Computed values

compound & space group & system & method & remark & W_sep(with F) − W_sep(pure) per F atom for rigid cleavage [eV] & maximum traction under rigid separation [GPa] & relative change in peak traction with respect to the pure crystal [%] \\
\hline
cubic Ir & No. 225 & brittle cleavage on a (111) plane containing an interstitial fluorine layer, Γ_F = 3.91 nm⁻² (1 per 4 primitive 2D cells), cell charge q = 0, cleaved between atomic planes spaced by 2.22 Å & r²SCAN & not checked against measurements; r2SCAN probably overstates the clean faces' magnetism & -4.92 & 15.4 & -63.7 \\